Computed values

r2SCAN meta-GGA gives a neutral Li interstitial in Zn7Se5Te2 (R3m) (42 atoms/cell) a maximum host-atom displacement of 0.186 Å. r2SCAN meta-GGA predicts that RuAlO4 (ruthenium aluminum oxide) (P2_1/c) has a unit-cell parameter a of 5.354 Å, a lattice constant b of 4.497 Å and a c-axis lattice parameter of 5.382 Å. r2SCAN meta-GGA gives ZnAlGaSe4 (zinc aluminum gallium selenide) (Imma) a ΔHf of -0.8 eV/atom. r²SCAN-L predicts that a neutral Ta vacancy in Ta2CN (Cmc2_1) (32 atoms/cell) has an electronic density of states near the Fermi level (within about 0.4 eV) of 0.450 states/eV per atom. v2-sregTM gives a two-dimensional crystal of VPtS4 (vanadium platinum sulfide) (C2/m) (1-layer slab) an electronic density of states near the Fermi level (within about 0.2 eV) of 0.225 states/eV per atom, a spin polarisation near the Fermi level of 72.49 % and a largest local spin magnetic moment μ_spin of 1.046 Bohr magnetons. r2SCAN meta-GGA predicts that Zn substituting for Ge in Mn2PtGe (P4/mmm) (1 in 8) has an electronic density of states near the Fermi level (within about 0.4 eV) of 0.525 states/eV per atom, a spin polarisation near the Fermi level of -4.05 % and a largest local spin magnetic moment μ_spin of 3.956 Bohr magnetons. optB88-vdW gives the (110) surface of Sc-Hf-Zn-In compound ScHfZnIn (P4mm) (8.9 Å thick film) (remark: doubtful: it includes the strain energy of another functional's geometry) a specific surface energy of 1.5 J/m2. DFT-LDA gives the (001) surface of B19 WIr (14.4 Å thick film) an electronic density of states near the Fermi level (within about 0.2 eV) of 0.805 states/eV per atom. r2SCAN meta-GGA predicts that the (001) surface of Mn-Fe-Co compound Mn6FeCo5 (Immm) (5.9 Å thick film) has a magnetization M of 2.8 μB per atom. r²SCAN+SOC gives a neutral H interstitial in Sc-Ta compound Sc8Ta (I4/mmm) (27 atoms/cell) an electronic density of states near the Fermi level (within about 0.4 eV) of 1.359 states/eV per atom. r²SCAN+SOC predicts that the (010) surface of barium magnesium fluoride (Cmcm) (7.2 Å thick film) has an ionisation energy of 8.7 eV. WC gives a neutral Ir vacancy in Zr-Ir-Co compound ZrIrCo4 (F-43m) (24-atom cell, chemical potentials of the pure elements) (remark: doubtful: it includes the strain energy of another functional's geometry) an E_form of 2.8 eV.